DFT results

Compound & Symmetry & Functional & Result \\
\hline
Mo$_{2}$Zr$_{3}$HfGe$_{4}$ & Amm2, #38 & PET-OMat-S (machine-learned potential) & G$_{VRH}$ 92.27 GPa; VRH Young's modulus 229.3 GPa; highest Γ-point phonon frequency of the simulation cell 284.8 cm^-1; mixing energy relative to Hf$_{2}$MoGe$_{2}$ and Zr$_{2}$MoGe$_{2}$ in the P4/mbm structure 1.158 meV per atom; Voigt-Reuss-Hill Poisson ratio ν$_{VRH}$ 0.243; longitudinal sound velocity v$_{l}$ (polycrystalline) 5.599 km/s \\
Pt3AuSb8 & R-3 & PET-OMat-S (machine-learned potential) & G$_{VRH}$ 43.76 GPa; VRH Young's modulus 114.1 GPa; second-order elastic constant C$_{11}$ 151.7 GPa; second-order elastic constant C$_{12}$ 66.41 GPa; second-order elastic constant C$_{13}$ 71.18 GPa; second-order elastic constant C$_{33}$ 153.2 GPa \\
ordered In$_{0.25}$Al$_{0.75}$As & Pmm2, #25 & r²SCAN & G$_{VRH}$ 40.53 GPa; VRH Young's modulus 102.3 GPa; Voigt-Reuss-Hill Poisson ratio ν$_{VRH}$ 0.262; empirically estimated Vickers hardness 6.120 GPa; longitudinal sound velocity v$_{l}$ (polycrystalline) 5.425 km/s; aggregate shear-wave velocity V$_{S}$ 3.083 km/s \\
GaAlPt$_{12}$Hf$_{2}$ & I4/mmm, #139 & SevenNet-l3i5 (machine-learned potential) & G$_{VRH}$ 68.09 GPa; VRH Young's modulus 184.7 GPa; highest Γ-point phonon frequency of the simulation cell 194.7 cm^-1; mixing energy relative to HfPt$_{6}$Ga and HfPt$_{6}$Al in the P4/mmm structure 0.143 meV per atom; Voigt-Reuss-Hill Poisson ratio ν$_{VRH}$ 0.356; longitudinal sound velocity v$_{l}$ (polycrystalline) 4.084 km/s \\
Be2Si2AsP3 & Pm & PBEsol & G$_{VRH}$ 63.67 GPa; VRH Young's modulus 155.0 GPa; highest Γ-point phonon frequency of the simulation cell 612.7 cm^-1; mixing energy relative to BeSiP$_{2}$ and BeSiAs$_{2}$ in the Pmn21 structure 5.983 meV per atom; Voigt-Reuss-Hill Poisson ratio ν$_{VRH}$ 0.217; longitudinal sound velocity v$_{l}$ (polycrystalline) 7.734 km/s \\
Bi$_{2}$Ba$_{4}$KRbO$_{10}$ & C2/m, #12 & PBEsol & G$_{VRH}$ 27.86 GPa; VRH Young's modulus 74.35 GPa; highest Γ-point phonon frequency of the simulation cell 615.1 cm^-1; mixing energy relative to KBa$_{2}$BiO$_{5}$ and RbBa$_{2}$BiO$_{5}$ in the Immm structure -0.267 meV per atom; Voigt-Reuss-Hill Poisson ratio ν$_{VRH}$ 0.334; longitudinal sound velocity v$_{l}$ (polycrystalline) 4.249 km/s \\
Fe2NiAs & I-4 & PET-OMat-S (machine-learned potential) & G$_{VRH}$ 45.00 GPa; VRH Young's modulus 121.4 GPa; second-order elastic constant C$_{11}$ 185.0 GPa; second-order elastic constant C$_{12}$ 123.5 GPa; second-order elastic constant C$_{13}$ 103.4 GPa; second-order elastic constant C$_{33}$ 174.9 GPa \\
Sn$_{4}$Si$_{3}$Ge$_{5}$ & Cm, #8 & GFN1-xTB (tight binding) & G$_{VRH}$ 26.61 GPa; VRH Young's modulus 70.73 GPa; Voigt-Reuss-Hill Poisson ratio ν$_{VRH}$ 0.329; empirically estimated Vickers hardness 4.018 GPa \\
KMg2Cd2As3 & R-3m & PET-MAD-S 1.6 (machine-learned potential) & G$_{VRH}$ 26.48 GPa; VRH Young's modulus 65.04 GPa; second-order elastic constant C$_{11}$ 89.75 GPa; second-order elastic constant C$_{12}$ 33.46 GPa; second-order elastic constant C$_{13}$ 14.63 GPa; second-order elastic constant C$_{33}$ 64.06 GPa \\
Sn$_{2}$Zn$_{2}$CaSr & P3m1, #156 & PET-OMAD-S (machine-learned potential) & G$_{VRH}$ 32.45 GPa; VRH Young's modulus 78.66 GPa; second-order elastic constant C$_{11}$ 103.0 GPa; second-order elastic constant C$_{12}$ 33.65 GPa; second-order elastic constant C$_{13}$ 30.08 GPa; second-order elastic constant C$_{33}$ 47.37 GPa \\
Cu$_{2}$Mg$_{5}$Ca & Immm, #71 & PET-MAD-S 1.6 (machine-learned potential) & G$_{VRH}$ 19.36 GPa; VRH Young's modulus 50.14 GPa; Voigt-Reuss-Hill Poisson ratio ν$_{VRH}$ 0.295; longitudinal sound velocity v$_{l}$ (polycrystalline) 4.910 km/s; aggregate shear-wave velocity V$_{S}$ 2.648 km/s; θ$_{D}$ from elastic constants 315.5 K \\
MgLa3Ce3Sn & P-4m2 & PET-OMat-S (machine-learned potential) & G$_{VRH}$ 18.79 GPa; VRH Young's modulus 47.33 GPa; highest Γ-point phonon frequency of the simulation cell 197.6 cm^-1; Voigt-Reuss-Hill Poisson ratio ν$_{VRH}$ 0.260; longitudinal sound velocity v$_{l}$ (polycrystalline) 2.945 km/s; aggregate shear-wave velocity V$_{S}$ 1.678 km/s \\
Al$_{2}$Pt$_{4}$YMg & R$\bar{3}$m, #166 & PET-OMat-S (machine-learned potential) & G$_{VRH}$ 46.18 GPa; VRH Young's modulus 123.3 GPa; second-order elastic constant C$_{11}$ 217.4 GPa; second-order elastic constant C$_{12}$ 115.3 GPa; second-order elastic constant C$_{13}$ 91.15 GPa; second-order elastic constant C$_{33}$ 136.2 GPa \\
LiCuHPS4 & P1 & PET-OMAD-S (machine-learned potential) & G$_{VRH}$ 16.04 GPa; VRH Young's modulus 41.25 GPa; highest Γ-point phonon frequency of the simulation cell 1753 cm^-1; Voigt-Reuss-Hill Poisson ratio ν$_{VRH}$ 0.286; longitudinal sound velocity v$_{l}$ (polycrystalline) 4.378 km/s; aggregate shear-wave velocity V$_{S}$ 2.397 km/s \\
Bi$_{2}$Sn$_{8}$As$_{3}$P & Pm, #6 & MACE-MPA-0 (machine-learned potential) & G$_{VRH}$ 15.86 GPa; VRH Young's modulus 42.32 GPa; highest Γ-point phonon frequency of the simulation cell 192.3 cm^-1; mixing energy relative to Sn$_{4}$BiP$_{2}$ and Sn$_{4}$BiAs$_{2}$ in the R$\bar{3}$m structure 2.108 meV per atom; Voigt-Reuss-Hill Poisson ratio ν$_{VRH}$ 0.335; longitudinal sound velocity v$_{l}$ (polycrystalline) 3.004 km/s \\
orthorhombic CaTaNO2 & Pmc21, no. 26 & MACE-MPA-0 (machine-learned potential) & G$_{VRH}$ 55.49 GPa; VRH Young's modulus 144.2 GPa; Voigt-Reuss-Hill Poisson ratio ν$_{VRH}$ 0.299; longitudinal sound velocity v$_{l}$ (polycrystalline) 5.330 km/s; aggregate shear-wave velocity V$_{S}$ 2.853 km/s; θ$_{D}$ from elastic constants 403.4 K \\